Calculated properties

According to ωB97X-D3(BJ), the TS of the addition channel leading to MoO(OH)F2I in the gas-phase reaction of MoO2F2 with HI (S = 0 pathway) has a H-I distance (breaking bond) of 1.90 Å, a H-I Mayer bond order (breaking bond) of 0.50, a Mo-I distance (forming bond) of 3.08 Å, a Mo-I Mayer bond order (forming bond) of 0.56, a H-O distance (forming bond) of 1.23 Å and a H-O Mayer bond order (forming bond) of 0.42.